When Sn3CuAg2 (R-3c) is calculated with r2SCAN, the density of electronic states g(E) within roughly 0.4 eV on either side of the Fermi level is 0.355 states/eV per atom.